Calculated properties

compound & symmetry & system & theory & remark & surface formation energy [J/m²] \\
\hline
trigonal Cd$_{3}$ZnS$_{3}$Te(11$\bar{2}$0) surface & P3m1 & 10.3 Å film & PBEsol & - & 0.2 \\
Ge2Si2C & Imm2 & (100) surface, 7.1 Å film & PBEsol & - & 1.2 \\
monoclinic Mn$_{2}$Fe$_{3}$Ni$_{2}$(100) surface & C2/m & 9.9 Å film & HSE06 & not the ground state; doubtful: it includes the strain energy of another functional's geometry & 1.4 \\
rhombohedral MgHf$_{2}$C(11$\bar{2}$0) surface & R3m & 8.1 Å film & PBEsol & - & 2.1 \\
triclinic CaSn$_{2}$S$_{5}$(110) surface & P$\bar{1}$ & 7.7 Å film & PBEsol & - & 0.3 \\
CaTiO3 & R-3 & (10-11) surface, 17.4 Å film & r2SCAN & - & 1.1 \\
monoclinic K$_{2}$SrZn$_{2}$S$_{4}$(010) surface & C2/m & 4.0 Å film & r²SCAN+D3(BJ)-ATM & - & 0.5 \\
PbN3Br & Pnma & (010) surface, 4.2 Å film & HSE06 & - & 0.1 \\
hexagonal PdNi$_{5}$(11$\bar{2}$0) surface & P$\bar{6}$m2 & 7.6 Å film & EAM (force field) & - & 1.8 \\
Sr5Se4Te & I4/m & (001) surface, 12.6 Å film & HSEsol & doubtful: it includes the strain energy of another functional's geometry & 0.4 \\
orthorhombic LaPdIn$_{2}$(001) surface & Cmcm & 7.5 Å film & PBEsol & - & 1.2 \\
tetragonal ordered CoGa$_{0.8}$Al$_{0.2}$(110) surface & P4/mmm & 8.0 Å film & LDA & doubtful: it includes the strain energy of another functional's geometry & 2.1 \\
ZnSnF6 & R-3 & (10-10) surface, 7.6 Å film & PET-MAD-S 1.6+D3(BJ) (machine-learned potential) & - & 0.9 \\
tetragonal AgCd$_{2}$GaSe$_{4}$(100) surface & I$\bar{4}$2m & 6.0 Å film & PBEsol & - & 0.5 \\
Ga5P2As2Sb & C2 & (100) surface, 4.5 Å film & TM & doubtful: it includes the strain energy of another functional's geometry & 1.2 \\
hexagonal RbNiBr$_{3}$(10$\bar{1}$0) surface & P6$_{3}$/mmc & 6.3 Å film & SevenNet-l3i5 (machine-learned potential) & not the ground state & 0.1 \\